Zn2CoMnO4 (Pm) was studied in r²SCAN+U, for one domain at 0 K, where its size of the longitudinal piezoelectric coefficient d along c equals 14.0 pC/N.